- orthorhombic SnHfO4 (#65), (010) face, 6.8 Å film: DFT (LDA) ionization energy 7.79 eV
- Al2In3GaSe6, sheet: DFT-PBEsol (remark: doubtful) ionization energy 6.02 eV
- tetragonal KO4Br (#88), (001) face, 13.0 Å film: RPBE ionization energy 7.18 eV
- monoclinic ordered Hf0.5Zr0.5O2 (#4), (100) face, 15.1 Å film: DFT-PBE ionization energy 7.23 eV